{"compound": "SrYbSi4N7", "space_group": "P6_3mc, No. 186", "method": "r2SCAN", "effective density of states for holes at T = 300 K [per cm³]": 2.1e+20, "splitting between the top valence band and the next same-spin band [eV]": 0.18, "E_VBM − E_VBM(opposite spin) [eV]": 0.03}
{"compound": "LiCm2RuO6", "space_group": "P2_1/c, No. 14", "method": "r2SCAN", "effective density of states for holes at T = 300 K [per cm³]": 1.6e+20, "splitting between the top valence band and the next same-spin band [eV]": 0.00, "E_VBM − E_VBM(opposite spin) [eV]": 0.07}
{"compound": "RaV2(P2O7)2", "space_group": "P-1, No. 2", "method": "r²SCAN+U", "effective density of states for holes at T = 300 K [per cm³]": 2.4e+20, "splitting between the top valence band and the next same-spin band [eV]": 0.12, "E_VBM − E_VBM(opposite spin) [eV]": 1.85}
{"compound": "KCr(C2O4)2·2H2O", "space_group": "C2/m, No. 12", "method": "r²SCAN+U", "effective density of states for holes at T = 300 K [per cm³]": 5.1e+20, "splitting between the top valence band and the next same-spin band [eV]": 0.17, "E_VBM − E_VBM(opposite spin) [eV]": 0.29}
{"compound": "CaV(CO3)2", "space_group": "R-3, No. 148", "method": "r²SCAN+U", "effective density of states for holes at T = 300 K [per cm³]": 1.5e+21, "splitting between the top valence band and the next same-spin band [eV]": 0.03, "E_VBM − E_VBM(opposite spin) [eV]": 2.93}
{"compound": "RbSn2VBr8", "space_group": "P-1, No. 2", "method": "r²SCAN+U+rVV10", "effective density of states for holes at T = 300 K [per cm³]": 2e+20, "splitting between the top valence band and the next same-spin band [eV]": 0.00, "E_VBM − E_VBM(opposite spin) [eV]": 0.03}
{"compound": "C3H12CuN2O9S", "space_group": "P-1", "method": "r²SCAN+rVV10", "effective density of states for holes at T = 300 K [per cm³]": 7.8e+20, "splitting between the top valence band and the next same-spin band [eV]": 0.35, "E_VBM − E_VBM(opposite spin) [eV]": 0.56}
{"compound": "K2Cd(O2)(SeO4)2", "space_group": "P-1", "method": "r2SCAN", "effective density of states for holes at T = 300 K [per cm³]": 3e+20, "splitting between the top valence band and the next same-spin band [eV]": 0.14, "E_VBM − E_VBM(opposite spin) [eV]": 0.02}